First-principles data

We ran GGA-PBEsol on KBaFe4As4 in C2/m (biaxial ε∥ = +0.75%, (100) plane) and found that its longest As–X distance (X = first-shell neighbor) is 2.327 Å and its strain component in the direction normal to (100) is -1.059 %.
We ran PBE+D3(BJ) on AlB5As6 in Amm2 (at 2 GPa) and found that its longest As–X distance (X = first-shell neighbor) is 2.030 Å and its volumetric change is -6.275 %.
When AsTaTe4 in Cmmm (at 2 GPa) is calculated with GGA-PBE, the longest As–X distance (X = first-shell neighbor) is 2.879 Å and the volumetric change is -3.763 %.
When Ta2As3P in Cm (-1% uniaxial strain along [001]) is calculated with GGA-PBEsol, the longest As–X distance (X = first-shell neighbor) is 3.022 Å and the mean transverse strain ε_trans is 0.216 %.
We ran GGA-PBE on In2B2N3As in Cm (under 7.5 GPa) and found that its longest As–X distance (X = first-shell neighbor) is 2.122 Å and its volumetric change is -5.557 %.
We ran LDA on BaZn2As2 in Pnma (uniaxial strain ε = -1.5% along [100]) and found that its longest As–X distance (X = first-shell neighbor) is 2.560 Å and its mean transverse strain ε_trans is 0.382 %.
We ran GGA-PBE on Al7P3As4 in C2 (biaxial ε∥ = +2%, (001) plane) and found that its longest As–X distance (X = first-shell neighbor) is 2.508 Å and its strain component in the direction normal to (001) is -1.491 %.
We ran GGA-PBEsol on Ga2AlAs3 in Imm2 (uniaxial strain ε = +0.8% along [010]) and found that its longest As–X distance (X = first-shell neighbor) is 2.473 Å and its mean transverse strain ε_trans is -0.204 %.
We ran GGA-PBE on In2GaAs3 in Imm2 (biaxial ε∥ = +2%, (001) plane) and found that its longest As–X distance (X = first-shell neighbor) is 2.692 Å and its strain component in the direction normal to (001) is -2.054 %.
When Ba3B2As4 in P212121 (biaxial ε∥ = +2%, (010) plane) is calculated with GGA-PBEsol, the longest As–X distance (X = first-shell neighbor) is 1.874 Å and the strain component in the direction normal to (010) is -1.560 %.
We ran GGA-PBEsol on CuAsF4 in Cmmm (under 6 GPa) and found that its longest As–X distance (X = first-shell neighbor) is 2.137 Å and its volumetric change is -6.601 %.
We ran GGA-PBEsol on InAlAsBi in Pmm2 (biaxial ε∥ = -3%, (100) plane) and found that its longest As–X distance (X = first-shell neighbor) is 2.627 Å and its strain component in the direction normal to (100) is 2.468 %.
When Ga3Al4PAs6 in Cm (+2% biaxial strain in the (100) plane) is calculated with GGA-PBE, the longest As–X distance (X = first-shell neighbor) is 2.522 Å and the strain component in the direction normal to (100) is -0.941 %.
We ran GGA-PBEsol on TiWAs2 in Imm2 and found that its longest As–X distance (X = first-shell neighbor) is 2.578 Å.
When Ni4As3Bi in Pmm2 is calculated with GGA-PBE, the longest As–X distance (X = first-shell neighbor) is 2.764 Å.
When Al3PAs2 in Imm2 (+1% uniaxial strain along [100]) is calculated with GGA-PBE, the longest As–X distance (X = first-shell neighbor) is 2.481 Å and the mean transverse strain ε_trans is -0.246 %.
We ran GGA-PBEsol on InGaAs2 in Cm (uniaxial strain ε = -0.8% along [010]) and found that its longest As–X distance (X = first-shell neighbor) is 2.636 Å and its mean transverse strain ε_trans is 0.213 %.
When InAl2As2Sb in Imm2 (-0.8% uniaxial strain along [010]) is calculated with GGA-PBEsol, the longest As–X distance (X = first-shell neighbor) is 2.634 Å and the mean transverse strain ε_trans is 0.204 %.
We ran GGA-PBE on CoAuAs2S2 in P21 (+3% biaxial strain in the (010) plane) and found that its longest As–X distance (X = first-shell neighbor) is 2.698 Å and its strain component in the direction normal to (010) is -2.049 %.
When In3Ga2P3As2 in Imm2 (biaxial ε∥ = -0.75%, (010) plane) is calculated with LDA, the longest As–X distance (X = first-shell neighbor) is 2.572 Å and the strain component in the direction normal to (010) is 0.518 %.
When Ga6PNAs3Sb in Cm (biaxial ε∥ = +0.5%, (010) plane) is calculated with GGA-PBE, the longest As–X distance (X = first-shell neighbor) is 2.487 Å and the strain component in the direction normal to (010) is -0.303 %.
We ran GGA-PBEsol on InGaAsSb in Pmm2 (biaxial ε∥ = +0.75%, (001) plane) and found that its longest As–X distance (X = first-shell neighbor) is 2.646 Å and its strain component in the direction normal to (001) is -0.779 %.
We ran r²SCAN on In5P3As2 in Cm (-1.2% uniaxial strain along [010]) and found that its longest As–X distance (X = first-shell neighbor) is 2.639 Å and its mean transverse strain ε_trans is 0.323 %.
When PbAs2S4 in Pnma (uniaxial strain ε = -2.25% along [001]) is calculated with GGA-PBE, the longest As–X distance (X = first-shell neighbor) is 2.752 Å and the mean transverse strain ε_trans is 0.623 %.